compound	system	method	shortest O–Y bond [Å]	longest O–Y bond length [Å]
adsorbate-free Y2O3(111) in the bixbyite structure	surface O atom (bonded to 4 Y; 1.6 Å below the surface's top heavy atom; one of 12 alike)	r²SCAN+rVV10	2.24	2.40